DFT results

Calculations on BaCaRh4In2 (P2/m) (+2.4% biaxial strain in the (001) plane) with PET-OMat-S (machine-learned potential) yield a V/N of 25.7 A^3/atom.
Calculations on FeNi4Pt4Ru (#99) with r²SCAN yield a V/N of 13.0 A^3/atom.
With SCAN, we obtain for Al2Ir (#225) (uniaxial [111] strain of -2%) a V/N of 16.3 A^3/atom.
With SevenNet-0 (machine-learned potential), we obtain for Ru2CoNiAl4 (P4/mmm) (P4/mmm order with 100% unlike pairs) a V/N of 12.7 A^3/atom.
With PBEsol, we obtain for Ag2SnTe3 (#36) a V/N of 32.4 A^3/atom.
With PBEsol, we obtain for AuBa2Cd4Ir (#38) a V/N of 25.4 A^3/atom.
With PET-OMat-S (machine-learned potential), we obtain for Ni8W (#139) a V/N of 11.2 A^3/atom.
Calculations on Co5FeGa2 (#139) (uniaxial [100] strain of +1%) with PBEsol yield a V/N of 11.3 A^3/atom.